| Formula | Symmetry | Case | Method | Remark | Substitution energy [eV] |
|---|---|---|---|---|---|
| NpSi3 | P4/mmm | hafnium substituting for neptunium, 1 out of 8 | optB88-vdW | doubtful: it includes the strain energy of another functional's geometry | 0.64 |
| SnInSb2 | R-3m | gallium substituting for indium, 1 out of 7 | r²SCAN | - | 0.35 |
| NpOSe | P4/nmm | P substituting for Se, 1 in 8 | PET-OMat-S (machine-learned potential) | - | 1.67 |
| Zr5Ga3O | P63/mcm | Sn substituting for Zr (17-fold site), 1 in 20 | r²SCAN | - | 1.93 |